Simulation summary

formula; space group; method; remark; hole effective mass (harmonic mean over directions) [m₀]
ordered SnS₁.₂₅Se₀.₇₅; Pm, no. 6; PBE+D3(BJ); doubtful; 0.442